Computed values

Calculations on gaseous Ru(allyl)(CO) (name: (allyl)(carbonyl)ruthenium) with r2SCAN-D4//ωB97X-D3(BJ) (remark: not checked against measurements) yield a vertical IP of 7.68 eV, an adiabatic ionization potential of 7.01 eV and a vertical electron affinity of 0.91 eV.